First-principles data

B4P2AsSb in Amm2, at 5 GPa by DFT (r2SCAN) -> longest Sb–neighbour distance in the first coordination sphere 2.174 Å, ΔV/V -3.254 %
SbO$_{2}$At in No. 63, (001)-plane biaxial strain: -2% by r2SCAN+D3(BJ) -> longest Sb–neighbour distance in the first coordination sphere 2.127 Å, strain component in the direction normal to (001) 1.047 %